| crystal | space group | system | method | cell volume per atom [Å3/atom] |
|---|---|---|---|---|
| RbSiH2 | C2 | +1% equibiaxial strain in (100) | PBEsol | 23.4 |